Calculated properties

We ran DD-RSH-CAM on Ga replacing Si in orthorhombic silicon carbodiimide nitride [Aea2] (remark: this charge state isn't settled) and found that its nearest-neighbor Ga-N distance (charge state +1) is 1.83 Å and its Δr(Ga) from the lattice site, q = +1 is 0.07 Å.